{"compound": "carbon-doped oxide (SiCOH) with one CH3 per Si (amorphous Si22C22O33H66 model)", "system": "reaction Si-O + HF → Si-F + H-O of one molecule with one Si-O bond, one typical bond, r = 1.63 Å, θ(Si–O–Si) = 133°, nearest neighbors of attacked Si: 3 O and 1 C, of leaving O: 2 Si", "method": "rev-vdW-DF2 on r2SCAN+rVV10 geometries", "remark": "not checked against measurements; the glass is a bond-switching model", "energy of the molecule beside the bond before it reacts (relative to the free gas and the empty glass) [eV]": -0.24}
{"compound": "carbon-doped oxide (SiCOH) with two CH3 for every three Si (amorphous Si27C18O45H54 model)", "system": "reaction Si-CH3 + NH3 → Si-NH2 + CH4 of one molecule with one Si-CH3 bond, single typical site: bond length 1.84 Å, Si under attack with 3 O and 1 C neighbors, departing C with 3 H and 1 Si neighbors and angles to the bond of 109°, 111° and 113°", "method": "PBE0-D3(BJ) on r2SCAN+rVV10 geometries", "remark": "not checked against measurements; the glass is a bond-switching model", "energy of the molecule beside the bond before it reacts (relative to the free gas and the empty glass) [eV]": -0.26}
{"compound": "a-C:H with 36 at.% H (modeled as C96H54)", "system": "reaction C=C + HF → C(F)-CH of one molecule with one C=C bond, at one 1.32 Å bond picked as typical, with the attacked C bonded to 3 C, and the double bond's other C to 3 C at angles of 116° and 126° to the bond", "method": "rev-vdW-DF2 on r2SCAN+rVV10 geometries", "remark": "not checked against measurements; the glass is a bond-switching model", "energy of the molecule beside the bond before it reacts (relative to the free gas and the empty glass) [eV]": -0.49}
{"compound": "fluorosilicate glass (SiOF) with 7% F (modelled as Si36F8O68)", "system": "reaction Si-F + H2 → Si-H + HF of one molecule with one Si-F bond, at one 1.59 Å bond picked as typical, with the attacked Si bonded to 1 F and 3 O, and the leaving F to 1 Si", "method": "r2SCAN+rVV10", "remark": "not checked against measurements; the glass is a bond-switching model", "energy of the molecule beside the bond before it reacts (relative to the free gas and the empty glass) [eV]": -0.10}
{"compound": "amorphous SiO2 with one OH group to six Si (modelled as Si36O75H6)", "system": "reaction Si-OH + H2 → Si-H + H2O of one molecule with one Si-OH bond, at one 1.62 Å bond picked for a low transition state, with the attacked Si bonded to 4 O, and the leaving O to 1 H and 1 Si at an angle of 114° to the bond", "method": "rev-vdW-DF2 on r2SCAN+rVV10 geometries", "remark": "not checked against measurements; the glass is a bond-switching model", "energy of the molecule beside the bond before it reacts (relative to the free gas and the empty glass) [eV]": -0.12}
{"compound": "Si40C44H60 model of a-SiC:H at 42 at% H", "system": "reaction Si-Si + H2O → Si-OH + H-Si of one molecule with one Si-Si bond, at one representative 2.41 Å bond, attacked Si coordinated to 3 C and 1 Si, leaving Si coordinated to 3 C and 1 Si at 100°, 104° and 118° to that bond", "method": "r2SCAN+rVV10", "remark": "not checked against measurements; the glass is a bond-switching model", "energy of the molecule beside the bond before it reacts (relative to the free gas and the empty glass) [eV]": -0.02}
{"compound": "amorphous hydrogenated silicon carbonitride (a-SiCN:H) containing 21 at.% hydrogen (Si46N32C26H28 model)", "system": "reaction Si-C + H2O → Si-OH + H-C of one molecule with one Si-C bond, one typical site, d(Si–C) = 2.08 Å, ∠Si–C–X = 93°, 120° and 138° to this bond, attacked Si coordination 1 H + 1 N + 2 C, leaving C coordination 1 H + 3 Si", "method": "r2SCAN+rVV10", "remark": "not checked against measurements; the glass is a bond-switching model; this glass's gap and easiest reactions may be those of defects", "energy of the molecule beside the bond before it reacts (relative to the free gas and the empty glass) [eV]": 0.17}
{"compound": "amorphous Si4O5N2", "system": "reaction Si-O + NH3 → Si-NH2 + H-O of one molecule with one Si-O bond, at one 1.61 Å bond picked as typical, with the attacked Si bonded to 3 O and 1 N, and the leaving O to 2 Si at an angle of 131° to the bond", "method": "PBE0-D3(BJ) on r2SCAN+rVV10 geometries", "remark": "not checked against measurements; a learned potential made the glass", "energy of the molecule beside the bond before it reacts (relative to the free gas and the empty glass) [eV]": -0.05}
{"compound": "amorphous hydrogenated silicon carbonitride (a-SiCN:H) containing 39 at.% hydrogen (Si36N22C28H54 model)", "system": "reaction Si-H + HCl → Si-Cl + H2 of one molecule with one Si-H bond, one representative 1.49 Å bond, attacked Si coordinated by 2 H and 2 C, leaving H by 1 Si", "method": "PBE0-D3(BJ) on r2SCAN+rVV10 geometries", "remark": "not checked against measurements; the glass is a bond-switching model", "energy of the molecule beside the bond before it reacts (relative to the free gas and the empty glass) [eV]": -0.62}
{"compound": "borophosphosilicate glass (BPSG) with 3 B and 2 P atoms per 14 Si atoms (Si28B6P4O75 cell)", "system": "reaction P-O + NH3 → P-NH2 + H-O of one molecule with one P-O bond, for a single site chosen for its low-energy transition state, bond length 1.56 Å, the P under attack bound to 4 O and the departing O to 1 B and 1 P at 110° to that bond", "method": "r2SCAN+rVV10", "remark": "not checked against measurements; the glass is a bond-switching model; other bonds change too; includes a lasting rearrangement of the glass", "energy of the molecule beside the bond before it reacts (relative to the free gas and the empty glass) [eV]": -0.27}
{"compound": "non-crystalline ZrSiO4", "system": "reaction Si-O + H2O → Si-OH + H-O of one molecule with one Si-O bond, one bond selected for low product energy, r = 1.62 Å, CN(attacked Si) = 4 O, CN(leaving O) = 1 Si + 2 Zr, angles to the bond at the leaving atom 90° and 171°", "method": "PBE0-D3(BJ) on r2SCAN+rVV10 geometries", "remark": "not checked against measurements; a learned potential made the glass; other bonds change too; the search is unsure in glasses with a metal", "energy of the molecule beside the bond before it reacts (relative to the free gas and the empty glass) [eV]": -0.72}
{"compound": "amorphous Ta2O5", "system": "reaction Ta-O + HF → Ta-F + H-O of one molecule with one Ta-O bond, at one 1.84 Å bond picked as typical, with the attacked Ta bonded to 6 O, and the leaving O to 2 Ta at an angle of 145° to the bond", "method": "rev-vdW-DF2 on r2SCAN+rVV10 geometries", "remark": "not checked against measurements; a learned potential made the glass; the search is unsure in glasses with a metal", "energy of the molecule beside the bond before it reacts (relative to the free gas and the empty glass) [eV]": 0.00}
{"compound": "glassy phosphosilicate network of composition Si32P4O74 with 0.125 P atoms per Si", "system": "reaction Si-O + HF → Si-F + H-O of one molecule with one Si-O bond, site selected as typical, Si–O distance 1.62 Å, first shell of 4 O for the attacked Si and 2 Si for the leaving O, Si–O–Si = 148°", "method": "PBE0-D3(BJ) on r2SCAN+rVV10 geometries", "remark": "not checked against measurements; the glass is a bond-switching model", "energy of the molecule beside the bond before it reacts (relative to the free gas and the empty glass) [eV]": -0.18}
{"compound": "non-crystalline Si2N2O", "system": "reaction Si-O + H2 → Si-H + H-O of one molecule with one Si-O bond, one typical bond, r = 1.64 Å, θ(Si–O–Si) = 157°, nearest neighbors of attacked Si: 1 O and 3 N, of leaving O: 2 Si", "method": "r2SCAN+rVV10", "remark": "not checked against measurements; a learned potential made the glass", "energy of the molecule beside the bond before it reacts (relative to the free gas and the empty glass) [eV]": 0.06}
{"compound": "amorphous HfSiO4", "system": "reaction Hf-O + H2 → Hf-H + H-O of one molecule with one Hf-O bond, at one 2.07 Å bond picked as typical, with the attacked Hf bonded to 6 O, and the leaving O to 1 Si and 2 Hf at angles of 100° and 141° to the bond", "method": "r2SCAN+rVV10", "remark": "not checked against measurements; a learned potential made the glass; the search is unsure in glasses with a metal", "energy of the molecule beside the bond before it reacts (relative to the free gas and the empty glass) [eV]": 0.17}
{"compound": "amorphous SiBCN with 8% H (modelled as Si28B24N54C8H10)", "system": "reaction Si-N + H2O → Si-OH + H-N of one molecule with one Si-N bond, at one 1.86 Å bond picked for a low transition state, with the attacked Si bonded to 3 N and 1 C, and the leaving N to 3 Si at angles of 107° and 119° to the bond", "method": "r2SCAN+rVV10", "remark": "not checked against measurements; the glass is a bond-switching model; this glass's gap and easiest reactions may be those of defects", "energy of the molecule beside the bond before it reacts (relative to the free gas and the empty glass) [eV]": -0.88}
{"compound": "amorphous GeS2", "system": "reaction S-S + HF → S-F + H-S of one molecule with one S-S bond, at one 2.06 Å bond picked for a low transition state, with the attacked S bonded to 2 S, and the leaving S to 1 S and 1 Ge at an angle of 96° to the bond", "method": "rev-vdW-DF2 on r2SCAN+rVV10 geometries", "remark": "not checked against measurements; a learned potential made the glass", "energy of the molecule beside the bond before it reacts (relative to the free gas and the empty glass) [eV]": -0.29}
{"compound": "silicon-rich hydrogenated amorphous silicon nitride (SiN:H) with 13% H (modelled as Si52N56H16)", "system": "reaction Si-H + H2O → Si-OH + H2 of one molecule with one Si-H bond, at one 1.49 Å bond picked as typical, with the attacked Si bonded to 1 H, 1 N and 2 Si, and the leaving H to 1 Si", "method": "PBE0-D3(BJ) on r2SCAN+rVV10 geometries", "remark": "not checked against measurements; the glass is a bond-switching model", "energy of the molecule beside the bond before it reacts (relative to the free gas and the empty glass) [eV]": -0.70}
{"compound": "non-crystalline Al3O3N", "system": "reaction Al-N + H2O → Al-OH + H-N of one molecule with one Al-N bond, at one 1.87 Å Al–N bond selected for a low transition-state energy, attacked Al coordinated by 3 O and 1 N, leaving N by 4 Al at 87°, 116° and 129° to that bond", "method": "rev-vdW-DF2 on r2SCAN+rVV10 geometries", "remark": "not checked against measurements; a learned potential made the glass; other bonds change too; the search is unsure in glasses with a metal", "energy of the molecule beside the bond before it reacts (relative to the free gas and the empty glass) [eV]": -0.12}
{"compound": "hydrogenated amorphous Si network (H12Si108) in which 10% of the atoms are H", "system": "reaction Si-Si + H2O → Si-OH + H-Si of one molecule with one Si-Si bond, at one 2.45 Å bond picked for a low transition state, with the attacked Si bonded to 1 H and 3 Si, and the leaving Si to 4 Si at angles of 109°, 119° and 122° to the bond", "method": "r2SCAN on r2SCAN+rVV10 geometries", "remark": "not checked against measurements; a learned potential made the glass; some cells of the glass have a lower form", "energy of the molecule beside the bond before it reacts (relative to the free gas and the empty glass) [eV]": -0.30}
{"compound": "non-crystalline Zn2SiO4", "system": "reaction Si-O + H2O → Si-OH + H-O of one molecule with one Si-O bond, for cleavage of an individual 1.62 Å Si–O bond chosen for a low-lying transition state, target Si bearing 4 O, departing O shared by 1 Si and 2 Zn at 95° and 142° to that bond", "method": "rev-vdW-DF2 on r2SCAN+rVV10 geometries", "remark": "not checked against measurements; a learned potential made the glass; other bonds change too; the search is unsure in glasses with a metal; includes a lasting rearrangement of the glass", "energy of the molecule beside the bond before it reacts (relative to the free gas and the empty glass) [eV]": -0.48}
{"compound": "amorphous GeO2", "system": "reaction Ge-O + H2O → Ge-OH + H-O of one molecule with one Ge-O bond, at one 1.76 Å bond picked as typical, with the attacked Ge bonded to 4 O, and the leaving O to 2 Ge at an angle of 126° to the bond", "method": "r2SCAN on r2SCAN+rVV10 geometries", "remark": "not checked against measurements; a learned potential made the glass; other bonds change too", "energy of the molecule beside the bond before it reacts (relative to the free gas and the empty glass) [eV]": -0.52}
{"compound": "non-crystalline TiO2", "system": "reaction Ti-O + H2O → Ti-OH + H-O of one molecule with one Ti-O bond, representative scissile bond of 2.02 Å, attacked Ti center 6-fold coordinated by O, departing O 3-fold by Ti, angled 101° and 138° from that bond", "method": "PBE0-D3(BJ) on r2SCAN+rVV10 geometries", "remark": "not checked against measurements; a learned potential made the glass; other bonds change too; the search is unsure in glasses with a metal", "energy of the molecule beside the bond before it reacts (relative to the free gas and the empty glass) [eV]": 1.17}
{"compound": "non-crystalline Hf2Si2O5N2", "system": "reaction Hf-N + NH3 → Hf-NH2 + H-N of one molecule with one Hf-N bond, single typical site: bond length 2.33 Å, Hf under attack with 6 O and 1 N neighbors, departing N with 1 Si and 3 Hf neighbors and angles to the bond of 90°, 101° and 114°", "method": "PBE0-D3(BJ) on r2SCAN+rVV10 geometries", "remark": "not checked against measurements; a learned potential made the glass; other bonds change too; the search is unsure in glasses with a metal; includes a lasting rearrangement of the glass", "energy of the molecule beside the bond before it reacts (relative to the free gas and the empty glass) [eV]": 0.60}
{"compound": "hydrogen-free a-SiOC containing 9 at.% carbon (Si42C10O64 cell)", "system": "reaction Si-C + HF → Si-F + H-C of one molecule with one Si-C bond, at one 1.98 Å bond picked for a low product, with the attacked Si bonded to 3 O and 1 C, and the leaving C to 4 Si at angles of 108°, 108° and 120° to the bond", "method": "PBE0-D3(BJ) on r2SCAN+rVV10 geometries", "remark": "not checked against measurements; the glass is a bond-switching model", "energy of the molecule beside the bond before it reacts (relative to the free gas and the empty glass) [eV]": -0.52}
{"compound": "amorphous hydrogenated silicon nitride (SiN:H) with 20 atomic percent hydrogen (simulation cell Si44N62H26)", "system": "reaction Si-H + H2O → Si-OH + H2 of one molecule with one Si-H bond, at one Si–H bond of length 1.48 Å chosen for a low saddle-point energy, with nearest neighbours 1 H and 3 N for the attacked atom and 1 Si for the leaving atom", "method": "rev-vdW-DF2 on r2SCAN+rVV10 geometries", "remark": "not checked against measurements; the glass is a bond-switching model", "energy of the molecule beside the bond before it reacts (relative to the free gas and the empty glass) [eV]": -0.78}
{"compound": "amorphous Al2O3", "system": "reaction Al-O + H2 → Al-H + H-O of one molecule with one Al-O bond, at one 1.83 Å bond picked as typical, with the attacked Al bonded to 5 O, and the leaving O to 3 Al at angles of 98° and 107° to the bond", "method": "r2SCAN on r2SCAN+rVV10 geometries", "remark": "not checked against measurements; a learned potential made the glass; the search is unsure in glasses with a metal", "energy of the molecule beside the bond before it reacts (relative to the free gas and the empty glass) [eV]": 1.25}
{"compound": "non-crystalline LaAlO3", "system": "reaction La-O + H2O → La-OH + H-O of one molecule with one La-O bond, one reaction site selected for a low transition state, bond length 2.5 Å, 6 O on the attacked La, 1 Al and 3 La on the leaving O, angles to that bond at O of 91°, 111° and 141°", "method": "r2SCAN+rVV10", "remark": "not checked against measurements; a learned potential made the glass; other bonds change too; the search is unsure in glasses with a metal", "energy of the molecule beside the bond before it reacts (relative to the free gas and the empty glass) [eV]": -0.92}
{"compound": "non-crystalline SiO2", "system": "reaction Si-O + H2 → Si-H + H-O of one molecule with one Si-O bond, site selected as typical, Si–O distance 1.63 Å, first shell of 4 O for the attacked Si and 2 Si for the leaving O, Si–O–Si = 128°", "method": "r2SCAN on r2SCAN+rVV10 geometries", "remark": "not checked against measurements; a learned potential made the glass", "energy of the molecule beside the bond before it reacts (relative to the free gas and the empty glass) [eV]": -0.05}
{"compound": "SiOCN glass (H atomic fraction 11%, model stoichiometry Si40O40N18C10H14)", "system": "reaction Si-N + HCl → Si-Cl + H-N of one molecule with one Si-N bond, one representative bond, length 1.72 Å, reacting Si center with 2 O and 2 N neighbors, departing N with 3 Si at 122° and 127° relative to the bond", "method": "r2SCAN on r2SCAN+rVV10 geometries", "remark": "not checked against measurements; the glass is a bond-switching model", "energy of the molecule beside the bond before it reacts (relative to the free gas and the empty glass) [eV]": 0.84}
{"compound": "BSG dielectric containing four boron atoms per 15 silicon atoms (represented by Si30B8O72)", "system": "reaction Si-O + HF → Si-F + H-O of one molecule with one Si-O bond, site selected as typical, Si–O distance 1.63 Å, first shell of 4 O for the attacked Si and 2 Si for the leaving O, Si–O–Si = 124°", "method": "r2SCAN+rVV10", "remark": "not checked against measurements; the glass is a bond-switching model", "energy of the molecule beside the bond before it reacts (relative to the free gas and the empty glass) [eV]": -0.44}
{"compound": "non-crystalline Zr2Al2O7", "system": "reaction Al-O + NH3 → Al-NH2 + H-O of one molecule with one Al-O bond, single typical site, bond length 1.85 Å, target Al coordination: 6 O, leaving O coordination: 2 Al and 1 Zr, angles to the bond at O: 111°, 114°", "method": "r2SCAN+rVV10", "remark": "not checked against measurements; a learned potential made the glass; other bonds change too; the search is unsure in glasses with a metal", "energy of the molecule beside the bond before it reacts (relative to the free gas and the empty glass) [eV]": 2.25}